Simulation summary

Ir3Sn12H in P1, triclinic, no spin by DFT-r2SCAN -> calculated density 9.33 g cm⁻³, cohesive energy (E_coh) 4.04 eV atom⁻¹, DOS at E_F 0.095 per eV per atom
Pt11Ge6 (0 3 1) surface in C222, orthorhombic by DFT-r2SCAN -> work function 5.08 eV
Zn2Be8Se7S3 in P1, triclinic by r2SCAN+rVV10 -> magnetization M 0.00 μB/atom
Zn2PtO4 in Imma, orthorhombic by DFT-r2SCAN -> formation enthalpy -1.22 eV atom⁻¹
Hf2Zr6N in P-3m1, (01-14) surface by DFT-r2SCAN -> γ_surf 1.72 J m-2
Sc5Zr7Ni8Cu4Sn12 in Cm, monoclinic by DFT-r2SCAN -> mean E_vac for a set of vacancies 2.60 eV
orthorhombic perovskite SmScO3, vacant oxygen site (Va_O) by the study of a defect in DD-RSH-CAM (with r2SCAN's lattice and size correction) (remark: 4f levels left out) -> depth of the deepest CTL from the closest band edge (DD-RSH-CAM functional) 3.55 eV, donor ionization energy of the anion vacancy relative to the conduction band edge from DD-RSH-CAM 2.61 eV
Li2Ta5Ru3Ir3Al2Sn3 in C2, (111) surface by DFT-r2SCAN (remark: may be polar) -> γ_surf 2.14 J m-2